{"formula": "PbSe2", "sg": "I4/mcm", "case": "face: (0 0 1), rich: Se", "xc": "r²SCAN+rVV10", "surface energy of the lowest termination of (001) at the Se-rich limit [J/m²]": 0.45}